First-principles data

| Formula | Space group | Case | Functional | Remark | Result |
|---|---|---|---|---|---|
| KErO2 | R-3m | Er on K's site | DFT-HSE06 | 4f levels left out | transition level ε(1+/2+) measured from the VBM 4.89 eV; transition level ε(1+/2+) measured down from the CBM 0.75 eV; transition level ε(0/1+) measured from the VBM 5.14 eV; transition level ε(0/1+) measured down from the CBM 0.50 eV; transition level ε(1-/0) measured from the VBM 5.26 eV; transition level ε(1-/0) measured down from the CBM 0.38 eV |
| orthorhombic Pd1 Sn3 | Cmce, no. 64 | neutral V_{Sn}, 8f position, fractional coordinates 0, 0.16, 0.34, tin-rich environment | DFT-r2SCAN | - | defect formation energy (no ionic relaxation) 1.01 eV; change in total magnetization 0.0 Bohr magnetons |
| hexagonal CsCdBr3 | - | H_{i} | DD-RSH-CAM | - | transition level ε(1-/1+) measured from the VBM 3.68 eV; transition level ε(1-/1+) measured down from the CBM 2.06 eV |
| monoclinic P14 Sr3 | P2_1/c, no. 14 | As_{P}, 4e (0.43, 0.55, 0.82), under optimal growth conditions for forming this defect | r2SCAN with HSE06 band edges | further charges may be stable | defect formation energy of the +2 charge state for EF at the valence band edge -0.38 eV; defect formation energy of the 0 charge state for EF at the valence band edge 0.05 eV |
| MgZn2S3 | Imm2 | S vacancy, site 4d at 0 0.17 0.26 | r2SCAN with HSE06 band edges | - | PL band width W(300 K) for electron capture by the +1 state 0.63 eV |
| monoclinic Ba1 O3 Te1 | P2_1/m, no. 11 | N_{O}, 2e (0.85, 0.25, 0.89) | r2SCAN with HSE06 band edges | further charges may be stable | zero-phonon transition energy for electron capture by the q = 0 defect 1.95 eV; dFC (electron capture, initial charge state 0) 0.79 eV; mean phonon energy Eph for capture of an electron by the 0 charge state 44 meV; S (Huang–Rhys, lower bound) for e⁻ capture at q = 0 18.1; classical electron capture barrier for charge state 0 0.42 eV; PL peak position for radiative electron capture by the 0 charge state 1.16 eV |
| novgorodovaite (Ca2(C2O4)Cl2·2H2O) | - | F_{O}, 4h position, fractional coordinates 0, 0.19, 0.5, at the chemical potentials of the compound's decomposition products | r2SCAN with HSE06 band edges | - | defect formation energy with EF halfway between the VBM and CBM 2.19 eV |
| BaSrPdAl | R3m | - | r2SCAN+rVV10 | - | layer thickness between outermost atomic planes 4.17 Å; lattice strain on going from bulk to free-standing monolayer 2.0 %; bulk interlayer spacing 8.54 Å; shortest interatomic distance between layers 4.80 Å |